* amorphous InGaZnO4, O atom (bonded to 1 In, 1 Ga and 2 Zn; 3.55 Å from the defect) at an O vacancy holding one H (charge +1; as H on metal; the missing O was bonded to 1 In and 3 Ga; nearest metals Ga at 2.0 Å, Ga at 2.3 Å, Ga at 2.4 Å, In at 2.5 Å and Ga at 3.7 Å): HSE06 on r²SCAN geometries (remark: such values missed their lab check; a learned potential made the glass) NQCC C_Q for ¹⁷O 3.89 MHz